{"formula": "NaCr2S4", "sg": "P2/m", "xc": "r2SCAN", "E_form [eV/atom]": -1.07}